CaLa2Zn intermetallic (space group P4mm); r2SCAN+SOC; calculated band gap E_g: 0.00 eV
Pd3In2Sb (palladium indium antimonide) (space group Cmcm), (110) surface, 12.2 Å slab; hybrid DFT (HSE06); calculated band gap E_g: 0.00 eV